DFT results

HSE06 ΔSCF on r2SCAN+rVV10 geometries run on bare GaAs (110) substrate, surface As atom (bonded to 3 Ga, and to Ga of the adsorbate; 0.2 Å below the adsorbate-free surface's top heavy atom) beside reacted GaMe3 (split into C2H6Ga (on As) and CH3 (on Ga)), coverage 0.74 per nm² (remark: its lab check passed, but had no case like this; its calibration, in a metal, may not carry over; other products may be lower) finished: core-level As 3d5/2 binding energy (from the vacuum level of the adsorbate-free surface, calibrated to one measured line) = 45.92 eV